low-density non-crystalline InGaZnO4 (mass density 5.53 g/cm³), O atom (bonded to 1 In, 1 Ga and 1 Zn; 3.60 Å from the defect) at interstitial H (charge -1; as a hydroxyl; nearest metals Zn at 2.5 Å, Zn at 2.5 Å, In at 2.6 Å, Ga at 2.7 Å and Ga at 2.9 Å) / DFT (r2SCAN) (remark: not checked against measurements; a learned potential made the glass; metals trap two of the electrons, and in HSE06 such forms are almost never as stable as charge +1; without the cell's charged background, about 0.2 eV higher per unit of positive charge; with the core hole its sign may differ) / initial-state O 1s binding energy relative to the average for oxygen in the defect-free film -0.01 eV / O 1s binding energy shift without final-state effects, relative to the same atom in the absence of the defect 0.07 eV